{"formula": "α-cristobalite SiO2(101) slab bearing 4.9 single silanols (≡Si-OH) per square nanometer of surface", "case": "band of the Hf-Cl stretch of Cl bonded to Hf (the lower in wavenumber of 2 such; one mode per cell) at the reacting site after the step O-HfCl3* + N2H4 → O-HfCl2(NHNH2)* + HCl (earlier: HfCl4 binds at O-H and loses Cl as HCl), supercell cross-section 1.6 nm²", "xc": "PBEsol", "remark": "not checked against measurements; another conformer than in r2SCAN+rVV10; the product may have lower forms; less sure, as it couples to atoms that were held", "integrated IR absorption intensity per cell, polarised along the surface normal [km/mol]": 2.4}
{"formula": "adsorbate-free Si(001)-(2x1)", "case": "band of the rock of AsH2 bonded to Ge (one mode per cell) at the reacting site after the step AsH3(g) → AsH2* + H* (at neighbouring atoms of two dimers in one row (bare Ge and bare Ge)), supercell cross-section 2.4 nm²", "xc": "r2SCAN+rVV10", "remark": "not checked against measurements; the product may have lower forms", "integrated IR absorption intensity per cell, polarised along the surface normal [km/mol]": 2.6}